First-principles data

In substituting for Nb in amorphous Ni60Nb40, averaged over sites by RPBE on r2SCAN geometries (remark: the same calculation in r2SCAN missed its lab check; a learned potential made the glass; only 2 sites gave a value; sites were chosen for an easy hop of the host's atom) → activation energy of the vacancy hop relative to Nb's own (barrier difference less binding) -0.53 eV